First-principles data

PET-OMAD-S (machine-learned potential) run on RhLiNa₂H₆ [Fm3̄m] finished: longitudinal sound velocity v_l (polycrystalline) = 5.434 km s⁻¹, transverse sound velocity v_t of the polycrystalline aggregate = 3.391 km s⁻¹, Debye characteristic temperature from elastic data = 527.4 K
PBEsol run on InMn₂CuTe₄ [I4̄2m] finished: longitudinal sound velocity v_l (polycrystalline) = 3.394 km s⁻¹, transverse sound velocity v_t of the polycrystalline aggregate = 1.601 km s⁻¹, Debye characteristic temperature from elastic data = 174.4 K
PBEsol run on Si₃GeS₄Se₄ [P1] finished: longitudinal sound velocity v_l (polycrystalline) = 3.575 km s⁻¹, transverse sound velocity v_t of the polycrystalline aggregate = 2.135 km s⁻¹, Debye characteristic temperature from elastic data = 243.7 K
PBEsol run on Mg₃CaAsSe₂Cl [Immm] finished: longitudinal sound velocity v_l (polycrystalline) = 5.084 km s⁻¹, transverse sound velocity v_t of the polycrystalline aggregate = 2.985 km s⁻¹, Debye characteristic temperature from elastic data = 352.6 K
PBEsol run on GaAl₂Cd₃Sb₃Te₃ [Cm] finished: longitudinal sound velocity v_l (polycrystalline) = 3.742 km s⁻¹, transverse sound velocity v_t of the polycrystalline aggregate = 1.989 km s⁻¹, Debye characteristic temperature from elastic data = 209.9 K
PBEsol run on In₄Co₆VMn [C2/m] finished: longitudinal sound velocity v_l (polycrystalline) = 5.183 km s⁻¹, transverse sound velocity v_t of the polycrystalline aggregate = 2.659 km s⁻¹, Debye characteristic temperature from elastic data = 372.2 K
LDA run on Mg4ZnCdO6 [C2/m] finished: longitudinal sound velocity v_l (polycrystalline) = 7.699 km s⁻¹, transverse sound velocity v_t of the polycrystalline aggregate = 4.490 km s⁻¹, Debye characteristic temperature from elastic data = 691.8 K
PBEsol run on AlGa₄As₂P₃ [Imm2] finished: longitudinal sound velocity v_l (polycrystalline) = 5.747 km s⁻¹, transverse sound velocity v_t of the polycrystalline aggregate = 3.325 km s⁻¹, Debye characteristic temperature from elastic data = 397.4 K
MACE-MPA-0 (machine-learned potential) run on MgPtV₆ [Pm3̄] finished: longitudinal sound velocity v_l (polycrystalline) = 5.117 km s⁻¹, transverse sound velocity v_t of the polycrystalline aggregate = 2.446 km s⁻¹, Debye characteristic temperature from elastic data = 336.8 K
PBEsol run on Pt2CoAl [P4/mmm] finished: longitudinal sound velocity v_l (polycrystalline) = 4.945 km s⁻¹, transverse sound velocity v_t of the polycrystalline aggregate = 2.618 km s⁻¹, Debye characteristic temperature from elastic data = 366.1 K
HSE06 run on Mn₃Si [Pm3̄n] (remark: doubtful) finished: longitudinal sound velocity v_l (polycrystalline) = 5.378 km s⁻¹, transverse sound velocity v_t of the polycrystalline aggregate = 3.484 km s⁻¹, Debye characteristic temperature from elastic data = 456.9 K
PET-OMat-S (machine-learned potential) run on AlRhZrSr [F4̄3m] finished: longitudinal sound velocity v_l (polycrystalline) = 4.037 km s⁻¹, transverse sound velocity v_t of the polycrystalline aggregate = 1.448 km s⁻¹, Debye characteristic temperature from elastic data = 180.4 K
PBEsol run on GaAl₃Ba₂O₈ [P1] finished: longitudinal sound velocity v_l (polycrystalline) = 5.543 km s⁻¹, transverse sound velocity v_t of the polycrystalline aggregate = 2.937 km s⁻¹, Debye characteristic temperature from elastic data = 397.0 K
PBEsol run on MoNbTa₄ [Amm2] finished: longitudinal sound velocity v_l (polycrystalline) = 4.483 km s⁻¹, transverse sound velocity v_t of the polycrystalline aggregate = 2.045 km s⁻¹, Debye characteristic temperature from elastic data = 266.0 K
SevenNet-0 (machine-learned potential) run on K2TiRuC6 [Fm-3m] finished: longitudinal sound velocity v_l (polycrystalline) = 7.117 km s⁻¹, transverse sound velocity v_t of the polycrystalline aggregate = 3.371 km s⁻¹, Debye characteristic temperature from elastic data = 468.4 K
r2SCAN run on Co₄WTa [Cmmm] (remark: doubtful: it relaxed to a cell whose proportions differ from the given one's by over 8%) finished: longitudinal sound velocity v_l (polycrystalline) = 4.999 km s⁻¹, transverse sound velocity v_t of the polycrystalline aggregate = 2.450 km s⁻¹, Debye characteristic temperature from elastic data = 349.2 K